Calculated properties

Calculations on the reaction H2O* → OH* + H* on Ir(111) precovered with 2.5 Me-amd per nm² (1.61 nm² cell, Me-amd: N,N'-dimethylacetamidinate) with optB88-vdW//rev-vdW-DF2 (remark: the same calculation in rev-vdW-DF2 missed its lab check on clean surfaces' barriers; it binds differently on the clean surface; the clean surface's cell may differ in width) yield an energy of the transition state less that on the clean surface, both relative to the gas of -0.05 eV.